Calculated properties

[ωB97M-V//ωB97X-D3(BJ)] gaseous FeBr(CO)2, name: bromodicarbonyliron (remark: spin-contaminated): Fe 3d contribution to the orbital occupied by the extra electron at the optimized anion geometry = 46 %, C 2p contribution to the orbital occupied by the extra electron at the optimized anion geometry = 32 %, O 2p contribution to the orbital occupied by the extra electron at the optimized anion geometry = 18 %, excess-electron orbital weight outside the occupied free-atom shells (relaxed anion) = 4 %, RMS radius of the excess-electron orbital in the relaxed anion = 1.7 Å